DFT results

Calculations on BiPTe2S4 (space group P1) with DFT-PBEsol yield a formation energy per atom of -0.1 eV/atom.